DFT results

compound	space group	case	theory	remark	isotropic ¹¹⁵In hyperfine coupling a [MHz]	axial ¹¹⁵In hyperfine coupling b (A∥ = a + 2b) [MHz]
bixbyite indium(III) oxide	Ia-3	Mo_In–F_i, charge +1, spin 1/2, on the In site with 6 O at a mean 2.19 Å, about C1 symmetry, nucleus: In with 6 O at 2.16 to 2.25 Å, 3.42 Å from the atom with the most spin	PBEsol on HSE06 geometries	the isotropic part lacks core polarization	294	2.52